Formula & Space group & System & Method & Theoretical band gap [eV] \\
\hline
Ga$_4$SbP$_3$As$_2$ & Cm & +2% (001) biaxial strain & PBE0@PBE & 0.95 \\